optB88-vdW//rev-vdW-DF2 gives the reaction CHC* → C2* + H* on Ru(0001) precovered with 11.8 F per nm² (1.02 nm² cell) (remark: the same calculation in rev-vdW-DF2 missed its lab check on clean surfaces' barriers; the layer rearranges into a higher form than its reference, and a lower one may exist) a transition-state energy relative to the adsorbed reactant of 1.96 eV, a reverse reaction barrier with respect to separately adsorbed products of 0.36 eV and a ΔE<sub>a</sub>,app (covered − clean), with gas-phase reference states of 2.55 eV.